DFT results

crystal & space group & case & functional & remark & result \\
\hline
CrS2 & - & sheet & PBE & - & density of states within about 0.2 eV of the Fermi energy 0.849 states/eV per atom; spin polarization around the Fermi energy 92.59 %; average in-plane Young's modulus Y$_{2D}$ 58.38 N/m; maximum atom-resolved spin moment 2.144 Bohr magnetons \\
BeGeCTe & I212121 & - & PBEsol & doubtful & density of states within about 0.2 eV of the Fermi energy 0.160 states/eV per atom \\
BaSrMo$_{2}$O$_{6}$ & P4/mmm, No. 123 & -3.6% (001) biaxial strain & SCAN & - & density of states within about 0.2 eV of the Fermi energy 0.342 states/eV per atom \\
PbTiO$_{2}$Se & P4/mmm, No. 123 & in the PbTiO$_{2}$S lattice & r²SCAN & doubtful & density of states within about 0.2 eV of the Fermi energy 0.054 states/eV per atom \\
PdIn$_{2}$ & R3m, No. 160 & - & vdW-DF-cx & - & density of states within about 0.2 eV of the Fermi energy 0.425 states/eV per atom; mean carrier speed at the Fermi energy 7.479 10⁵ m/s \\
Ge1 P4 Si2 Zn1 & No. 82 & - & PBE & - & density of states within about 0.2 eV of the Fermi energy 0.231 states/eV per atom \\
Au$_{6}$SnSb & Pmm2, No. 25 & in the Cu$_{6}$SnSb lattice & PBE & - & density of states within about 0.2 eV of the Fermi energy 0.223 states/eV per atom \\
Ti$_{2}$NbVN$_{4}$ & C2/m, No. 12 & (001) plane strained biaxially by +3.6%, remaining dimensions unchanged & PBEsol & - & density of states within about 0.2 eV of the Fermi energy 0.491 states/eV per atom; E$_{strained}$ − E$_{unstrained}$ 51.06 meV atom⁻¹; mean in-plane normal stress in the tension-positive convention 22.26 GPa \\
hcp copper & - & - & revPBE & - & density of states within about 0.2 eV of the Fermi energy 0.328 states/eV per atom; mean carrier speed at the Fermi energy 9.741 10⁵ m/s \\
LaAl$_{2}$N$_{3}$ & P$\bar{3}$m1, No. 164 & - & PBE & - & density of states within about 0.2 eV of the Fermi energy 0.227 states/eV per atom \\
MnFeNi$_{6}$ & P4/mmm, No. 123 & - & vdW-DF & - & density of states within about 0.2 eV of the Fermi energy 0.715 states/eV per atom; spin polarization around the Fermi energy -38.76 %; maximum atom-resolved spin moment 3.148 Bohr magnetons \\
Cu$_{5}$NiSn$_{2}$ & Pmm2, No. 25 & -1.2% uniaxial deformation along [001] & r²SCAN & - & density of states within about 0.2 eV of the Fermi energy 0.333 states/eV per atom; uniaxial normal stress (compression negative) -1.087 GPa \\
AgBi2 & P6/mmm & - & LAK & - & density of states within about 0.2 eV of the Fermi energy 0.428 states/eV per atom; mean carrier speed at the Fermi energy 9.331 10⁵ m/s \\
α-molybdenum diboride & P6/mmm, No. 191 & - & PBE & - & density of states within about 0.2 eV of the Fermi energy 0.486 states/eV per atom; mean carrier speed at the Fermi energy 6.550 10⁵ m/s \\
TaNbN2 & Pmma & -0.5% uniaxial strain along [010] & LAK & - & density of states within about 0.2 eV of the Fermi energy 0.144 states/eV per atom \\
CuBiS$_{2}$ & P3m1, No. 156 & under 2 GPa & PBE & - & density of states within about 0.2 eV of the Fermi energy 0.572 states/eV per atom; mean carrier speed at the Fermi energy 4.012 10⁵ m/s \\